Simulation summary

1. CoAuIn₃ in P3m1: r2SCAN+rVV10 density of states within about 0.2 eV of the Fermi energy 0.301 states/eV per atom
2. IrCo4Ni2 in R3m: PBEsol lowest zone-center optical phonon frequency (negative if imaginary) 60.47 cm^-1
3. (001) GdNbO₄ surface in I4₁/a, 5.5 Å film: N12 (remark: doubtful: it includes the strain energy of another functional's geometry) surface energy 0.71 J/m²
4. In₅NP₄ in Cm, neutral vacant phosphorus site (VP) (site 3 of 4), 30-atom cell, from the pure elements: PBEsol formation energy E_f 2.06 eV
5. MgZnS2 in Pnma, (010) surface, 7.3 Å film: PBEsol (remark: doubtful: the cells may differ in a second way, such as a distortion that only some of them made, so their differences needn't come from the stated change) computed energy band gap 2.80 eV
6. BaSr₃Sb₂O in I4mm: SevenNet-l3i5 (machine-learned potential) E_form -1.60 eV/atom
7. NaCoNi₂O₆ in C2/m: SevenNet-l3i5 (machine-learned potential) (remark: without LO-TO splitting) highest optical phonon frequency at Γ 531 cm^-1
8. TlO3Cl in R3m: r2SCAN V/N 16.9 Å³ per atom
9. GeAs₂ in Pbam: HSEsol computed energy band gap 1.15 eV; vs observed: band gap 1.06 eV (orthorhombic GeAs2 type)
10. (10-10) ZrPdSi surface in P-62m, 17.1 Å film: HSE06 computed energy band gap 0.00 eV
11. ZrNbSn in I4/mmm, tin-site lead (PbSn), 1 in 10: r2SCAN+rVV10 density of states within about 0.4 eV of the Fermi energy 0.553 states/eV per atom
12. Sr₂MnFeO₆ in P4/mmm, neutral vacant manganese site (VMn), 40-atom cell: HSE12s total spin moment m_s of the cell 21 Bohr magnetons, maximum local spin moment 3.873 Bohr magnetons
13. Mn₂FeB₂ in P4/mbm: HSE06 density of states within about 0.4 eV of the Fermi energy 0.304 states/eV per atom, spin polarization near E_F -23.88 %, maximum local spin moment 3.451 Bohr magnetons
14. Ba₂Pd₃AuIn₄ in C222, barium-site strontium (SrBa), 1 in 6: rev-vdW-DF2 density of states within about 0.4 eV of the Fermi energy 0.564 states/eV per atom
15. TaSi₂ in P3₂12, tantalum-site manganese (MnTa), 1 in 9: r2SCAN length of lattice vector a 4.730 Å, lattice constant c 6.533 Å, average distance from the dopant site to its 10 nearest neighbors 2.622 Å, volumetric strain based on volume per atom -2.141 %
16. TiFe₄In in F-43m, neutral vacant titanium site (VTi), 24-atom cell: MGGAC (remark: doubtful) density of states within about 0.4 eV of the Fermi energy 0.725 states/eV per atom, spin polarization near E_F -34.17 %, total spin moment m_s of the cell 36.28 Bohr magnetons, maximum local spin moment 2.670 Bohr magnetons
17. Ta₄CN in C2/m, neutral nitrogen self-interstitial (Nᵢ), 36-atom cell: SG4 density of states within about 0.4 eV of the Fermi energy 0.358 states/eV per atom
18. ZrVS4 in Pc, (010) surface, 6.0 Å film: r2SCAN+SOC surface energy 0.28 J/m²
19. Cu₅Zn₂Al in I4/mmm: PET-MAD-S 1.6 (machine-learned potential) G_H 55.16 GPa, aggregate Young's modulus Y (VRH) 143.6 GPa, C11 154.8 GPa, C12 100.4 GPa, C13 107.5 GPa, C33 147.5 GPa
20. BaSnNb₂O₈ in C2/m: HSE03 (remark: doubtful) m_e* 2.01 m_e
21. Pt₃PdNi₂Si₆ in Pmm2: r2SCAN V/N 13.5 Å³ per atom
22. SnSi3C in C2/m, neutral Si vacancy (next to 1 C), 30-atom cell, from the pure elements: r2SCAN formation energy E_f -0.40 eV
23. Ti₃S₄Se₂ in P3m1, selenium-site tellurium (TeSe) (site 2 of 2), 1 in 8: r2SCAN+D3(BJ) length of lattice vector a 3.450 Å, lattice constant c 17.66 Å, average distance from the dopant site to its 3 nearest neighbors 2.764 Å, volumetric strain based on volume per atom 1.292 %
24. VSCl in C2/m, freestanding sheet, 1 layer: PBEsol+SOC (remark: doubtful: the cells may be in different spin or electronic states, so their differences needn't come from the stated change) computed energy band gap 0.22 eV
25. SrV2O5 in P21/m, neutral V vacancy, 32-atom cell: TASK (remark: doubtful: the run may have ended in a false, metastable or unconverged electronic or spin state) total spin moment m_s of the cell 3 Bohr magnetons, maximum local spin moment 1.043 Bohr magnetons
26. Pb₂Sn₂SSe₃ in R-3m, neutral sulfur-on-selenium antisite defect (SSe) (next to 3 Pb and 3 Sn), 32-atom cell: PBEsol computed gap between the highest occupied and lowest unoccupied levels 0.029 eV
27. Mn₄Co₅Ga in P4/mmm, gallium-site tin (SnGa), 1 in 4: PBEsol density of states within about 0.4 eV of the Fermi energy 0.776 states/eV per atom, spin polarization near E_F 71.01 %, total spin moment m_s of the cell 65.48 Bohr magnetons, maximum local spin moment 2.763 Bohr magnetons
28. PdSe in P4₂/m, palladium-site zirconium (ZrPd) (site 2 of 3), 1 in 16: SCAN+rVV10 (remark: doubtful: it includes the strain energy of another functional's geometry) substitutional energy -1.98 eV
29. (11-20) BaNiCu₂ surface in R3m, 6.3 Å film: PBEsol density of states within about 0.2 eV of the Fermi energy 0.602 states/eV per atom
30. Pb₃CdS₄ in Imm2, lead-site silver (AgPb) (5-fold site), 1 in 9: LDA substitutional energy 1.33 eV
31. (110) CrIrAl₂ surface in Fm-3m, 8.5 Å film: HSE06 (remark: doubtful: it includes the strain energy of another functional's geometry) surface energy 1.72 J/m²
32. (100) Fe₃Pt₂Ni surface in C2/m, 12.8 Å film: EAM (force field) surface energy 2.56 J/m²